DFT results

HSE06 ΔSCF on r2SCAN geometries gives an O atom (of a hydroxyl; neighbours Ga at 1.86 Å (which has 4 O), In at 2.32 Å (4 O); H at 0.989 Å; 0.99 Å from the defect) at interstitial H (charge -1; as a hydroxyl; nearest metals Ga at 2.4 Å, In at 2.6 Å, Ga at 2.7 Å, Ga at 2.9 Å and Ga at 2.9 Å) in non-crystalline In-Ga oxide of metal composition In:Ga = 1:5 (remark: a learned potential made the glass; metals trap two of the electrons, and in HSE06 such forms are almost never as stable as charge +1; without the cell's charged background, about 0.2 eV higher per unit of positive charge) a ΔEB(O 1s) with respect to the pristine-film O average of 0.86 eV. r²SCAN gives Ru at the coincidence interface of Mo(110) with N-terminated WC-type TaN(0001) (one solute atom per 1.05 nm², matched at 15:14 surface cells, rotated by 0.4°, TaN strained by 1.4% and -0.7%) (remark: not checked against measurements; an idealized interface, with no sites tried inside the TaN; the fracture surfaces are metastable) a ΔE_seg^s, bulk Mo substitutional site → Mo fracture surface (negative if segregation is favored) of -1.02 eV. transition-state theory on ωB97M-V//r2SCAN+rVV10 predicts that the reaction O-Sn(iPr)(NMe2)2* + H2O → O-Sn(iPr)(NMe2)(OH)* + HNMe2 (co-reactant's ligand exchange; following O-H* + Sn(iPr)(NMe2)3 → O-Sn(iPr)(NMe2)2* + HNMe2; the grafted Sn is bonded to one O and two OH of the surface) on hydroxylated β-Ga₂O₃(010) with 5.8 terminal and 5.8 bridging OH/nm² (slab model with a 1.37 nm² lateral cell) (remark: r2SCAN+rVV10 missed its lab check on barriers; a barrierless path may exist; a higher saddle may lie on the way; the barrier may be largely the molecule's release from another site; the products lie above the transition state; the reference surface relaxed to a lower form) has a base-10 logarithm of the rate constant (s⁻¹) at 400 °C, with the adsorbed state as the initial state of 4.6. HSE06 on r2SCAN+rVV10 geometries gives Sr,Nb-codoped polar orthorhombic ZrO₂ (Pca2₁) with 3.12% Sr and 6.25% Nb on the cation sites (unstressed, one Zr₂₉Nb₂SrO₆₄ SQS, uniform polarization inversion, polar → tetragonal → reversed polar) a calculated bandgap energy (at the transition state) of 4.82 eV. r²SCAN gives a regular Ga–O bond near the Al₂O₃/Al₀.₂₅Ga₀.₇₅N(0001) interface (0.1 Å into the amorphous Al2O3 from interface 1, the Ga face, (0001), of Al0.25Ga0.75N against Al2O3, total charge 0, reaction: Ga-O + H2 → Ga-H + H-O) (remark: one path at one site in one model; not checked against measurements) an Ea (forward) of 1.01 eV, a reverse barrier of 0.46 eV and a reaction energy of 0.55 eV. HSE06 ΔSCF on r2SCAN geometries predicts that an In atom (neighbours O at 2.01, 2.07, 2.08 and 2.13 Å; nearest metal In at 3.42 Å; 2.41 Å from the defect) at an O vacancy (charge +2; the missing O was bonded to 4 In; nearest metals In at 2.4 Å, In at 2.4 Å, In at 2.6 Å, In at 2.7 Å and In at 3.6 Å) in amorphous In-Zn oxide (In:Zn = 5:1) (remark: not checked against measurements; a learned potential made the glass; without the cell's charged background, about 0.2 eV higher per unit of positive charge) has a ΔEB(In 3d) with respect to the pristine-film In average of 0.49 eV. ωB97M-V/SMD//B3LYP-D4 predicts that aqueous Si-Si bond cleavage of SiH₂-Si by water with H₃PO₄ assisting, ten-atom silicon cage capped with H, edge site, as on the (100) face (cluster model) (reactants plus 3 explicit H2O, etchant conc. 1 M, direct non-adduct route) (remark: this method missed its lab check) has a G_rel of the reactant complex (RC) at 25 °C, with the infinitely separated reactants set to zero of 34.7 kJ mol⁻¹, a Gibbs energy of the first transition state relative to the separated reactants, Si-O forms, Si-Si breaks and 2 H transfers, 25 °C of 128.3 kJ mol⁻¹, a G_rel of the intermediate after bond scission and attachment of a new group to the center (25 °C, reference: separated reactants) of 114.4 kJ mol⁻¹, a free energy at 25 °C of the second activated complex (2 hydrogen transfers) relative to the sum of the individual reactant free energies of 127.6 kJ mol⁻¹ and a free energy of the product complex with respect to the isolated reactants at 25 °C of -18.4 kJ mol⁻¹. ωB97X-D3(BJ) gives the vapor-phase conversion of Si(CH₃)₃(N(CH₃)₂) to SiCl(CH₃)₂(N(CH₃)₂) through ligand exchange with SiCl(CH₃)₃ (coproduct Si(CH₃)₄) a relative entropy ΔS of the singlet TS in step 2 of 2 at 298 K and 1 bar (separated reactants as zero) of -185.7 J/(mol K) and a ZPE(TS) − ΣZPE(separated reactants) for step 2 of 2 on the singlet path of 5.1 kJ mol⁻¹. GGA-PBEsol predicts that the band of the Ge-O stretch of OH bonded to Ge (4 modes per cell) at the reacting site before the step O-H* + SiMe3(NMe2) → O-SiMe3* + HNMe2 on fully passivated Ge(100)-2×1 with one OH on each dimer atom along one side of the row and one H on each along the other (computational cell 1.3 nm² in area) (remark: not checked against measurements) has an IR intensity per cell with the field normal to the surface of 95 km/mol. LDA on r2SCAN+rVV10 geometries gives an MFM capacitor at V = 0 (film: Pca21 Hf₀.₅Zr₀.₅O₂ (001), both electrodes: ZrB₂ (0001) with Zr termination) (8 cation planes thick, ordered alloy, AlB2-type ZrB2 strained to fit the film, abrupt single-domain model, polarization counted from cubic fluorite, polarized from bottom to top, with one O moved from the film's outermost layer into the electrode at the bottom interface, one per 79 Å², neutral cell) (remark: the same calculation in r2SCAN+rVV10 missed its lab check; the film became distorted at an interface) a film-to-electrode O transfer energy ΔE of 7.51 eV. r²SCAN gives Ir on Ru's site in RuSi (space group Pm-3m) (remark: not checked against measurements) a dissolution energy of Ir with elemental bulk Ir and Ru as reference states of 0.56 eV. HISS gives an As vacancy near the pseudomorphic In₀.₅Ga₀.₅P/GaAs(001) interface (7.7 Å into the GaAs from interface 1, site bonded to 4 Ga) (remark: one site in one model; the defect moves or rebonds away from this site; not converged with the cell's size; the same calculation in HSE06 missed its lab check) an effective correlation energy U_eff at charge state -1 of 0.31 eV and an effective correlation energy U_eff at charge state -2 of -0.44 eV. HSE06 on r2SCAN geometries predicts that an O atom (bonded to 4 In; to 3 In without the defect; 3.91 Å from the defect) at an O vacancy (charge +2; the missing O was bonded to 4 In; nearest metals In at 2.1 Å, In at 2.2 Å, In at 2.2 Å, In at 2.2 Å and Ga at 3.4 Å) in non-crystalline In-Ga oxide of metal composition In:Ga = 1:1 (remark: such values missed their lab check; a learned potential made the glass) has a NQCC C_Q for ¹⁷O of 2.52 MHz. rev-vdW-DF2 on r2SCAN+rVV10 geometries gives the reaction Si-O + H2 → Si-H + H-O of one molecule with one Si-O bond in non-crystalline SiOₓ of composition x = 1.5 (Si₄₄O₆₆ cell) (one selected typical bond of 1.63 Å, first shell of 3 O and 1 Si around the attacked Si and 2 Si around the departing O, whose bond angle is 146°) (remark: barely checked against measurements; the glass is a bond-switching model; probably about 0.2 eV too low, to judge by coupled cluster on molecules) a saddle-point energy (isolated molecule + pristine glass taken as zero) of 2.72 eV and a transition-state energy above the molecule's lowest state beside the bond of 2.80 eV. r²SCAN predicts that a Zn atom (bonded to 4 O; 3.95 Å from the defect) at interstitial H (charge +1; as a hydroxyl; nearest metals Zn at 2.5 Å, Zn at 2.5 Å, Zn at 2.6 Å, Ga at 3.1 Å and In at 3.6 Å) in non-crystalline In–Ga–Zn oxide with [In]:[Ga]:[Zn] = 1:3:6 (remark: such values missed their lab check; a learned potential made the glass; includes a lasting rearrangement of the glass) has a ⁶⁷Zn NQCC (C_Q) of -11.6 MHz and an EFG asymmetry parameter η of 0.84. r2SCAN with a full core hole gives an O atom (of a hydroxyl; neighbours Ga at 1.88 Å (which has 4 O), Zn at 2.15 Å (5 O), In at 2.32 Å (6 O); H at 1.023 Å; 1.02 Å from the defect) at interstitial H (charge +1; as a hydroxyl; nearest metals In at 2.5 Å, Ga at 2.6 Å, Zn at 2.6 Å, In at 2.6 Å and In at 2.7 Å) in non-crystalline In–Ga–Zn oxide with [In]:[Ga]:[Zn] = 3:1:1 (remark: such values missed their lab check; a learned potential made the glass) an O K-edge XAS onset shift vs. the same atom in the defect-free structure of 1.93 eV and an O K-edge XAS centroid shift vs. the same atom in the defect-free structure of 1.60 eV.